First-principles data

orthorhombic intermetallic ScTi2In [Cmcm]; r²SCAN; Vzz at the Sc nucleus: -0.92 ×10²¹ V/m²; η of the EFG at Sc: 0.47; Sc NQCC (absolute value): 4.88 MHz; highest Sc NQR frequency: 1.02 MHz; Vzz at the Ti nucleus: 0.87 ×10²¹ V/m²; η of the EFG at Ti: 0.57